Relaxed structures from a DFT study of the gas-phase protolysis Zr(N(CH3)2)4 + HCOOH → Zr(N(CH3)2)3(HCOO) + HN(CH3)2

They can include metastable forms and fragments. Learned potentials proposed many of the starting structures.

A free molecule (7 C, 19 H, 3 N, 2 O and 1 Zr atoms, singlet), relaxed in ωB97X-D3(BJ):
32
pbc="F F F"
Zr 0.16 0.011 0.524
C 2.695 -0.866 -0.8
H 3.658 -0.338 -0.655
H 2.795 -1.511 -1.695
H 2.557 -1.528 0.072
N 1.582 0.056 -0.93
C 1.725 0.946 -2.062
H 1.78 0.383 -3.015
H 2.647 1.558 -1.991
H 0.863 1.626 -2.123
C -0.562 -2.796 -0.751
H -0.433 -3.765 -0.23
H -1.39 -2.919 -1.476
H 0.355 -2.587 -1.321
N -0.829 -1.72 0.179
C -2.042 -1.921 0.954
H -2.932 -2.01 0.3
H -2.214 -1.073 1.639
H -1.988 -2.836 1.576
C -2.332 1.772 -0.503
H -2.321 2.395 -1.418
H -3 2.268 0.228
H -2.777 0.799 -0.764
N -1.004 1.58 0.029
C -0.341 2.801 0.44
H -0.172 3.495 -0.406
H 0.664 2.576 0.859
H -0.899 3.342 1.227
O -0.28 0.206 2.819
C 0.946 0.065 3.062
H 1.306 0.062 4.111
O 1.783 -0.072 2.121

The products' complex (9 C, 26 H, 4 N, 2 O and 1 Zr atoms, singlet), relaxed in ωB97X-D3(BJ):
42
pbc="F F F"
Zr 0.156 0.324 0.275
C 0.119 0.491 3.307
H -0.91 0.728 2.992
H 0.065 -0.344 4.034
H 0.514 1.374 3.847
N 0.937 0.147 2.159
C 2.295 -0.18 2.534
H 2.329 -1.035 3.24
H 2.803 0.671 3.032
H 2.881 -0.449 1.643
C -1.306 1.998 -2.504
H -1.417 2.067 -3.601
H -2.308 1.949 -2.056
H -0.814 2.91 -2.144
N -0.528 0.819 -2.107
C -1.051 -0.41 -2.723
H -0.405 -1.253 -2.444
H -2.06 -0.606 -2.338
H -1.099 -0.33 -3.824
C 1.546 -2.268 -0.536
H 1.457 -2.796 -1.509
H 0.693 -2.587 0.085
H 2.469 -2.64 -0.046
N 1.56 -0.829 -0.693
C 2.66 -0.376 -1.514
H 2.684 0.724 -1.56
H 2.595 -0.768 -2.552
H 3.639 -0.707 -1.111
C -2.909 -0.164 0.234
H -2.81 0.792 -0.304
H -3.483 -0.861 -0.412
H -3.533 0.036 1.128
N -1.61 -0.685 0.595
C -1.711 -1.869 1.425
H -0.717 -2.169 1.792
H -2.146 -2.728 0.876
H -2.348 -1.69 2.314
O -0.711 2.412 0.645
C 0.34 2.973 0.227
H 0.441 4.074 0.322
O 1.273 2.306 -0.294
H 0.425 0.949 -2.434

The reactants' complex (9 C, 26 H, 4 N, 2 O and 1 Zr atoms, singlet), relaxed in ωB97X-D3(BJ):
42
pbc="F F F"
Zr 0.111 0.408 -0.266
C 0.857 1.5 2.326
H 1.083 0.417 2.311
H 1.801 2.029 2.559
H 0.16 1.663 3.171
N 0.286 1.927 1.061
C -0.077 3.326 1.028
H 0.799 3.981 1.2
H -0.829 3.572 1.804
H -0.502 3.587 0.047
C -1.997 1.685 -1.796
H -2.039 2.741 -2.13
H -2.795 1.13 -2.326
H -2.261 1.679 -0.721
N -0.686 1.097 -2.003
C -0.278 1.069 -3.389
H 0.723 0.619 -3.484
H -0.977 0.479 -4.015
H -0.228 2.087 -3.821
C 3.136 -0.597 0.097
H 3.333 -1.587 0.552
H 3.167 0.16 0.896
H 3.968 -0.38 -0.601
N 1.856 -0.568 -0.575
C 1.743 -1.55 -1.642
H 0.738 -1.501 -2.107
H 1.875 -2.581 -1.27
H 2.473 -1.361 -2.453
C -1.777 -2.045 -0.197
H -0.961 -2.454 -0.811
H -2.143 -2.881 0.43
H -2.606 -1.737 -0.864
N -1.295 -0.936 0.621
C -2.351 -0.416 1.484
H -1.974 0.426 2.087
H -2.72 -1.191 2.183
H -3.225 -0.056 0.905
O 0.956 -3.539 0.87
C 1.001 -3.062 1.982
H 1.671 -3.459 2.775
O 0.297 -2.037 2.422
H -0.311 -1.645 1.661
